Calculated properties

Formula  Space group  Case  Functional  Remark  Result
CuC3NH4I  -  neutral H vacancy (site 4 of 4) in a sheet, 40-atom cell  DFT-r2SCAN  -  cell spin magnetic moment 1 μB; largest on-site spin moment 0.153 μB
Cd8S7Se  Pmm2  Mn substituting for Cd (site 2 of 6), 1 in 16  HLE16  -  cell spin magnetic moment 5 μB; largest on-site spin moment 4.558 μB
chalcopyrite MgSiP2  I-42d, No. 122  Na_Mg, 1 in 16  DFT-HSE06  doubtful  cell spin magnetic moment 1 μB
gamma-MnP4  -  Fe_Mn (site 2 of 2), 1 in 8  r2SCAN+rVV10  -  cell spin magnetic moment 1 μB; largest on-site spin moment 0.838 μB
OsBa2H6  Fm-3m, No. 225  neutral V_Ba, 36-atom cell  TASK  -  cell spin magnetic moment 2 μB; largest on-site spin moment 0.515 μB
KNa2ScBr6  R3  neutral Br vacancy (next to 1 Sc), 40-atom cell  MVS  -  cell spin magnetic moment 1 μB; largest on-site spin moment 0.338 μB
In8Te4Se3S  P3m1, No. 156  Sb_Te (site 1 of 4), 1 in 12  RS-DDH  doubtful  cell spin magnetic moment 0.500 μB; largest on-site spin moment 0.122 μB
Li2KSb  R3m, No. 160  Te_Sb, 1 in 8  DFT-PBEsol  doubtful  cell spin magnetic moment 0.092 μB; largest on-site spin moment 0.001 μB
delafossite GaAgO2  R-3m, No. 166  W_Ga, 1 in 7  DFT-r2SCAN  doubtful: the moment doesn't fit the electron count, so bands are partly filled on this k-mesh  cell spin magnetic moment 2.344 μB; largest on-site spin moment 1.715 μB
M'-type TaYO4  -  In_Ta, 1 in 4  WC  -  cell spin magnetic moment 2 μB; largest on-site spin moment 0.573 μB
PtFe3N  R-3m, No. 166  P_N, 1 in 7  DFT-HSE06  -  cell spin magnetic moment 65.33 μB; largest on-site spin moment 3.128 μB
CrPO5  Cc, No. 9  W_Cr, 1 in 4  WC  -  cell spin magnetic moment 4 μB; largest on-site spin moment 1.761 μB
Ni4SrO8  R-3m, No. 166  Al_O (site 2 of 2), 1 in 16  r2SCAN+rVV10  -  cell spin magnetic moment 9 μB; largest on-site spin moment 1.675 μB
Ga2S2Te  I4_1md, No. 109  Nb_Ga, 1 in 16  AM05  -  cell spin magnetic moment 2 μB; largest on-site spin moment 1.509 μB
VMo2WTe8  P3m1, No. 156  neutral v_Te (site 2 of 8), 36-atom cell  rVV10  -  cell spin magnetic moment 4.977 μB; largest on-site spin moment 1.018 μB
Mg2SiTe4  I-42m  Sb substituting for Te, 1 in 20  r2SCAN+D4  -  cell spin magnetic moment 1 μB; largest on-site spin moment 0.237 μB
SiO2  Im-3m, No. 229  Ag_Si, 1 in 8  TPSS  -  cell spin magnetic moment 1 μB; largest on-site spin moment 0.331 μB
RhKSe2  R3m, No. 160  Mn_Rh, 25% Mn  DFT (LDA)  -  cell spin magnetic moment 3.975 μB; largest on-site spin moment 3.629 μB
SnCaSr  P31m, No. 157  neutral V_Sn (next to 6 Ca and 3 Sr), 27-atom cell  MS2  doubtful: the moment doesn't fit the electron count, so bands are partly filled on this k-mesh  cell spin magnetic moment 1.75 μB; largest on-site spin moment 0.061 μB
Al4P3As  Amm2  neutral P vacancy (site 2 of 4), 32-atom cell  DFT-PBEsol  doubtful  cell spin magnetic moment 0.333 μB; largest on-site spin moment 0.031 μB
V2Bi4O11  P-1, No. 2  neutral vanadium-on-bismuth antisite defect (site 2 of 2), 34-atom cell  BEEF-vdW  -  cell spin magnetic moment 1.998 μB; largest on-site spin moment 1.748 μB
KCuS  Pnma  Cd substituting for Cu, 1 in 8  DFT (LDA)  doubtful: the moment doesn't fit the electron count, so bands are partly filled on this k-mesh  cell spin magnetic moment 0.820 μB; largest on-site spin moment 0.211 μB
MnCaCsCl6  C2, No. 5  neutral Cs_i, 27-atom cell  DFT-r2SCAN  -  cell spin magnetic moment 13 μB; largest on-site spin moment 4.569 μB
H2MoO3Cl2  Pmn2_1, No. 31  Nb_Mo, 1 in 4  rev-vdW-DF2  -  cell spin magnetic moment 1.001 μB; largest on-site spin moment 0.436 μB
orthorhombic MgGeN2  Pna21  Mn substituting for Ge, 1 in 8  DFT-r2SCAN  -  cell spin magnetic moment 3 μB; largest on-site spin moment 2.742 μB
Fr3HCl2  P-3m1, No. 164  Ba_Fr (next to 3 Cl and 3 H), 1 in 12  DFT (LDA)  doubtful  cell spin magnetic moment 0.001 μB; largest on-site spin moment 0.000 μB
wolframite WNiO4  -  P_O (next to 1 Ni and 2 W), 1 in 16  optPBE-vdW  not the ground state  cell spin magnetic moment 6.92 μB; largest on-site spin moment 1.428 μB
Cd5Se3Te2  Cm, No. 8  P_Te (site 1 of 2), 1 in 6  DFT (LDA)  doubtful  cell spin magnetic moment 0.001 μB; largest on-site spin moment 0.000 μB
Cu2Na3SbO6  C2/m, No. 12  Bi_Cu, 1 in 6  r2SCAN+D4  not the ground state  cell spin magnetic moment 4 μB; largest on-site spin moment 0.633 μB
MoTiSTe3  P3m1, No. 156  vanadium atom occupying a titanium lattice site, 1 in 4  DFT (LDA)  doubtful: the moment doesn't fit the electron count, so bands are partly filled on this k-mesh  cell spin magnetic moment 1.204 μB; largest on-site spin moment 0.825 μB
Cs4Cl3Br  Cmmm, No. 65  Se_Cl (site 2 of 2), 1 in 12  WC  -  cell spin magnetic moment 1 μB; largest on-site spin moment 0.923 μB
AlN  -  Mn_Al, 1 in 36  r2SCAN+rVV10  -  cell spin magnetic moment 4 μB; largest on-site spin moment 3.284 μB